1. wurtzite GaAs (101̄0) surface, 10.3 Å film: DFT (LDA) ionisation energy 5.1 eV [measured: GaAs (phase not stated): ionisation energy 5.47 eV (photothreshold)]
2. h-BN-type MgO (112̄0) surface, 7.0 Å film: HSE06@PBE EA 2.1 eV [measured: MgO (Fm-3m): electron affinity 1.2 eV]